{"compound": "Ruddlesden-Popper Sr2ZrO4", "method": "r2SCAN+rVV10", "bulk modulus B [GPa]": 132}
{"compound": "beta-Ca2SiO4", "space_group": "#14", "system": "neutral vacancy on the O sublattice, O-rich", "method": "r²SCAN", "defect formation energy [eV]": 5.99}
{"compound": "Ga3 Ta1", "space_group": "#139", "system": "(110) face", "method": "LDA", "vacuum work function [eV]": 4.27}
{"compound": "Fe5 Ir1", "space_group": "#65", "system": "(021) face", "method": "r²SCAN", "vacuum work function [eV]": 3.84}
{"compound": "DyFe4Al8", "space_group": "I4/mmm", "system": "(101) surface", "method": "r²SCAN", "γ_surf [J/m2]": 1.86}
{"compound": "Cd2 Ga2 S5", "space_group": "#160", "method": "r2SCAN+rVV10", "ρ_calc [g cm⁻³]": 4.45, "ΔE vs. competing phases [meV/atom]": 198, "cohesive energy (E_coh) [eV per atom]": 3.31, "density of states at the Fermi level [per eV per atom]": 0.08}
{"compound": "Mg26 Pb1 Se27", "space_group": "#225", "method": "B3LYP", "enthalpy of formation [eV per atom]": -1.42}
{"compound": "Be1 S4 Zn3", "space_group": "#160", "method": "TASK", "calculated difference between the minimum direct gap and the fundamental gap with the TASK functional [eV]": 0.00}
{"compound": "beta-Mg3As2", "system": "(20-21) face", "method": "r2SCAN+rVV10", "γ_surf [J/m2]": 0.82}
{"compound": "Al6 Nb1 Zr1", "space_group": "#123", "system": "(113) face", "method": "r2SCAN+rVV10", "γ_surf [J/m2]": 2.04}
{"compound": "Hf1 O5 Y2", "space_group": "#63", "system": "Se at an interstitial site", "method": "the study of a defect (r2SCAN, against HSE06's band edges)", "defect formation enthalpy at mid-gap EF under the growth conditions most favourable to the defect [eV]": 1.81, "interstitial formation energy at mid-gap (elemental reference) [eV]": 1.81}
{"compound": "Bi1 Sc1 Se3", "space_group": "#62", "method": "r²SCAN", "total magnetic moment per atom [μB per atom]": 0.00}
{"compound": "DyCoSn", "space_group": "Pnma", "method": "r2SCAN+rVV10", "enthalpy of formation [eV per atom]": -0.54}
{"compound": "LaAgSi2", "space_group": "Cmcm", "system": "(061) surface", "method": "r²SCAN", "vacuum work function [eV]": 3.76}
{"compound": "ordered RuSe0.5S1.5", "space_group": "#4", "system": "Sb substitutional on Se", "method": "r2SCAN, against HSE06's band edges", "position of the defect's donor level below E_CBM [eV]": 1.30, "acceptor CTL w.r.t. VBM [eV]": 0.19, "ionization energy of the deepest defect level, measured from the nearer band edge [eV]": 0.19}
{"compound": "Ho2Ir2Zn", "space_group": "Immm", "method": "r²SCAN", "bulk modulus B [GPa]": 134}